DFT results

With r²SCAN+rVV10, we obtain for LiSnBi2Sb (R-3m) a formation energy of -0.18 eV/atom.
With r2SCAN, we obtain for the (110) tetragonal CuAlO2 surface (I-42d, No. 122) a surface energy of 1.33 J/m2.
Calculations on rhombohedral PdGaO2 (R-3m, No. 166) with phonons alone in r²SCAN, at 300 K yield a mean free path of electrons at 300 K in r2SCAN of 42.9 nm.
Calculations on PbSn2PoTe2 (P3m1) with r²SCAN+rVV10 yield a density of 7.53 g/cm³, an energy above competing phases of 7 meV/atom and a cohesive energy of 3.21 eV/atom.
With r2SCAN, we obtain for MnFe8Rh3 (Pmmm) a volume of 12.8 Å³/atom.
With r2SCAN, we obtain for orthorhombic WRhPd (Imm2, No. 44) a shear modulus of 126 GPa and a Young's modulus of 329 GPa.
With PBEsol, we obtain for monoclinic HfTi2Nb3 (C2/m, No. 12) a shear modulus of 36 GPa and a Young's modulus of 100 GPa.
Calculations on TlBiO2 (C2/c) with r2SCAN yield a volume of 21.9 Å³/atom.
With r²SCAN+rVV10, we obtain for the (10-14) rhombohedral Ga3AsSe3 surface (R3m, No. 160) a surface energy of 0.66 J/m2.
With phonons at Γ and the response to a field (r²SCAN+rVV10), we obtain for cubic Ba2AuP (Fm-3m, No. 225) (temperature: 600, bands: hse06, carriers: electrons, doping: 19) a static permittivity, as AMSET was given it of 31.5 and a polar phonon's effective energy of 26 meV.
Calculations on rhombohedral Hf4AsN4Br2 (R3m, No. 160) with r²SCAN+D4 yield a bulk modulus of 70 GPa.
Calculations on monoclinic MgInGaSnN4 (Pc, No. 7) with r²SCANh yield a static dielectric constant of 10.1.
With r2SCAN, we obtain for trigonal Ba3Hf4Ta4O21 (P3c1, No. 158) a magnetic moment of 0.00 μB/atom.
With r2SCAN, we obtain for rhombohedral Hf3BeBN2 (R3m, No. 160) a volume of 11.3 Å³/atom.
Calculations on orthorhombic CsCdAlAs2 (Pnma, No. 62) with HSE06+D3 yield a theoretical least direct gap of 0.87 eV, a density of 5.49 g/cm³ and an energy above competing phases of 47 meV/atom.
Calculations on orthorhombic Li2Ba5Ga2P4H2S2 (Imm2, No. 44) with r2SCAN yield a volume of 22.5 Å³/atom.